Simulation summary

Task: estimate the r²SCAN result for NpRh2Si2 (space group I4/mmm).
Answer: enthalpy of formation -1.0 eV/atom

Task: estimate the r²SCAN result for Ga8Ge (space group Fmmm).
Answer: average Bader volume of Ga 17.9 Å3 and average Bader volume of Ge 20.1 Å3

Q: What does r²SCAN give for SnTi4N2Se (space group P-6m2)?
A: The CIE L* is 76, the CIELAB a* is 2, the CIELAB b* is 3 and the CIE 1976 a,b chroma is 4.

Task: estimate the r²SCAN result for CuZn3O(PO4)2 (space group C2/m).
Answer: VB1–VB2 splitting in the spin channel of the VBM 0.00 eV

Task: estimate the r²SCAN+SOC result for Co2MnHf (space group Fm-3m).
Answer: local orbital moment on Hf for spin quantisation along the a axis -0.012 Bohr magnetons, local orbital moment on Mn for spin quantisation along the a axis 0.010 Bohr magnetons and local orbital moment on Co for spin quantisation along the a axis 0.044 Bohr magnetons

Q: What does r²SCAN give for GaAg4Mg (space group P4/mmm)?
A: The avg. Bader charge (Mg) is 1.54 e, the avg. Bader charge (Ag) is -0.44 e and the avg. Bader charge (Ga) is 0.21 e.

Task: estimate the r²SCAN result for Pt12FeY3 (space group P4/mmm).
Answer: nearest-neighbour bond length d(Fe–Pt) 2.72 Å, shortest Pt–Pt bond length 2.72 Å and nearest-neighbour bond length d(Y–Pt) 2.87 Å

Q: What does r²SCAN give for AlMo6Ge (space group Pm-3)?
A: The electric field gradient Vzz at Mo is 6.64 ×10²¹ V/m², the electric field gradient asymmetry η at the molybdenum nucleus is 0.81, the magnitude of e²qQ/h at the Mo site is 3.53 MHz, the highest NQR transition frequency for Mo is 0.964 MHz, the electric field gradient Vzz at Al is 0.00 ×10²¹ V/m² and the electric field gradient Vzz at Ge is 0.00 ×10²¹ V/m².